Hf2S8SnZr (P-1), P-1 configuration; HSE06+D3(BJ) (remark: doubtful: it includes the strain energy of another functional's geometry); energy relative to the C2/m ordering 2.654 meV/atom
SnGeSe2 (Pmmm); SCAN+rVV10; energy relative to the C2/m ordering 23.20 meV/atom
IrSnTe4 (C2/m), P2/m chemical order, 0% hetero-pairs; PET-MAD-S 1.6 (machine-learned potential); energy relative to the C2/m ordering 39.45 meV/atom
S4SnTe (P1); PBE0 (remark: doubtful: it includes the strain energy of another functional's geometry); energy relative to the C2/m ordering -22.01 meV/atom
HfPtSe4 (P1), Cm chemical order, 33% hetero-pairs; DFT (LDA) (remark: doubtful: it includes the strain energy of another functional's geometry); energy relative to the C2/m ordering 0.128 meV/atom
As2S2Sb4Se (P1), P1 configuration; optB88-vdW (remark: doubtful: it includes the strain energy of another functional's geometry); energy relative to the C2/m ordering -6.093 meV/atom
Li2O3Ta (C2/m), Imm2 configuration; DFT (LDA) (remark: doubtful: it includes the strain energy of another functional's geometry); energy relative to the C2/m ordering -29.69 meV/atom
ordered Sr0.5Ca0.5Se2 (P4/mmm); DFT-r2SCAN (remark: doubtful: it includes the strain energy of another functional's geometry); energy relative to the C2/m ordering 6.692 meV/atom
Co2PdSe4 (P-1), P-1 configuration; DFT-HSE06 (remark: doubtful: it includes the strain energy of another functional's geometry); energy relative to the C2/m ordering 106.1 meV/atom
GeSc2Se4 (P1), P1 chemical order, 50% hetero-pairs; DFT-PBEsol; energy relative to the C2/m ordering -3.180 meV/atom
Ag2MnSb2Se6 (C2), C2 chemical order, 44% hetero-pairs; DFT-HSE06 (remark: doubtful: it includes the strain energy of another functional's geometry); energy relative to the C2/m ordering 15.21 meV/atom
RuTeCl (P-1), P-1 order with 54% unlike pairs; PET-MAD-S 1.6 (machine-learned potential) (remark: doubtful: it includes the strain energy of another functional's geometry); energy relative to the C2/m ordering -54.53 meV/atom